First-principles data

Formula  Symmetry  Case  Method  Result  lab value
AuYZn4  P6/mmm  silver substitutional on gold, dopant: Ag, 25%  GGA-PBE  unit cell dimension a 4.409 Å; unit cell dimension c 6.375 Å; mean dopant-site bond length (CN = 14) 2.955 Å; ΔV_atom/V_atom 0.446 %  -
Mg4Se3Te  Cm  biaxial ε∥ = -1.5% in (001) ∥ {10-11}_hex of the parent lattice  GGA-PBEsol  unit cell dimension a 15.50 Å; unit-cell edge length b 4.244 Å; unit cell dimension c 7.510 Å  -
La2O3  C2/m  -4.5% biaxial strain in the (11-20) plane  GGA-PBEsol  unit cell dimension a 6.459 Å; unit-cell edge length b 4.100 Å; unit cell dimension c 5.764 Å  -
cubic diamond (C)  -  -  GGA-PBEsol  unit cell dimension a 3.557 Å; density 3.546 g/cm^3; average nearest-neighbor distance 1.540 Å; mean nearest-neighbour (NN) distance of carbon for a coordination number of 4 1.540 Å  a = 3.57 Å (diamond, natural diamond), density = 3.51 g/cm³ (diamond, 298 K, type I)
C2HfZr  P4/mmm  -  GGA-PBE  unit cell dimension a 3.309 Å; unit cell dimension c 4.678 Å  -
Al4CuNi  P3m1  silicon substitutional on aluminum (next to 3 Ni), site fraction 1/16  r²SCAN  unit cell dimension a 2.754 Å; unit cell dimension c 12.50 Å; mean dopant-site bond length (CN = 3) 2.373 Å; ΔV_atom/V_atom -0.803 %  -
CSi  Cm  -  r²SCAN  unit cell dimension a 11.38 Å; unit-cell edge length b 3.093 Å; unit cell dimension c 5.071 Å  -
chalcopyrite CuInS2  -  silver substitutional on copper, site fraction 1/8  GGA-PBEsol  unit cell dimension a 5.517 Å; unit cell dimension c 11.11 Å; mean dopant-site bond length (CN = 4) 2.478 Å; ΔV_atom/V_atom 1.726 %  -
Ba2O6TaTi  P4/mmm  -  r²SCAN  unit cell dimension a 4.052 Å; unit cell dimension c 8.121 Å; density 7.465 g/cm^3; average nearest-neighbor distance 2.173 Å; mean nearest-neighbour (NN) distance of titanium for a coordination number of 6 2.036 Å  -
CsO  Immm  Cl substituting for O, 1 in 16  r²SCAN  unit cell dimension a 4.282 Å; unit-cell edge length b 6.773 Å; unit cell dimension c 7.761 Å; mean dopant–nearest-neighbour distance 3.143 Å; ΔV_atom/V_atom 6.437 %  -
hcp Co  P63/mmc  Au substituting for Co, 6.25% Au  GGA-PBEsol  unit cell dimension a 2.489 Å; unit cell dimension c 4.016 Å; mean dopant-site bond length (CN = 12) 2.539 Å; ΔV_atom/V_atom 4.216 %  -
AlP  Imm2  silicon substitutional on phosphorus, -1% (110) epitaxial strain, dopant fraction 1/16  GGA-PBEsol  unit cell dimension a 3.830 Å; unit-cell edge length b 3.913 Å; unit cell dimension c 5.416 Å; mean dopant-site bond length (CN = 4) 2.404 Å; ΔV_atom/V_atom 0.575 %  -
MgTe2Zn  P3m1  -  GGA-PBEsol  unit cell dimension a 4.400 Å; unit cell dimension c 7.302 Å  -
AlInNSb  R3m  germanium substitutional on antimony, site fraction 1/7  r²SCAN  unit cell dimension a 3.873 Å; unit cell dimension c 19.55 Å; mean dopant-site bond length (CN = 4) 2.474 Å; ΔV_atom/V_atom -2.254 %  -
NbP2Ta  C2  -  GGA-PBE  unit cell dimension a 4.726 Å; unit-cell edge length b 11.41 Å; unit cell dimension c 7.469 Å; density 8.753 g/cm^3; average nearest-neighbor distance 2.536 Å; conventional unit cell angle β 108.4 degrees  -
NbO6Pb2Sc  Amm2  -  LDA  unit cell dimension a 7.971 Å; unit-cell edge length b 5.730 Å; unit cell dimension c 5.812 Å  -